{"compound": "a-HfO2 with a surface OH coverage of 6.7 per nm²", "system": "reaction O-H* + HfCpCl3 → O-Hf(C5H5)Cl2* + HCl (HfCpCl3 = trichloro(cyclopentadienyl)hafnium) at a full inhibitor layer of (dimethylamino)trimethylsilane (bound by SiMe3(NMe2) + H* → SiC3H9* + C2H7N; 2.5 per nm²), slab cell with a surface area of 1.19 nm²", "method": "HSE06-D3(BJ)//r²SCAN+rVV10", "remark": "not checked against measurements; from a constrained structure, not a true saddle; one patch of a glass that a learned potential made", "transition-state energy (relative to the separated reactants) [eV]": 0.65, "activation barrier (from the adsorbed state) [eV]": 1.59, "shift of the transition-state energy by the inhibitor (inhibited less uninhibited surface, each at its best site) [eV]": 2.06}